ZrTe2, sheet, +6% biaxial strain in its plane / DFT (LDA) / vacuum work function: 5.12 eV